{"formula": "tetragonal Fe4MnV5", "sg": "P4/mmm", "xc": "DFT-PBEsol", "DOS near E_F (about ±0.2 eV) [states/eV per atom]": 1.192, "spin polarisation near the Fermi level [%]": 57.02, "largest atomic spin magnetic moment [Bohr magnetons]": 0.951}
{"formula": "monoclinic NiMnZr8", "sg": "C2/m", "xc": "TM", "DOS near E_F (about ±0.2 eV) [states/eV per atom]": 1.199}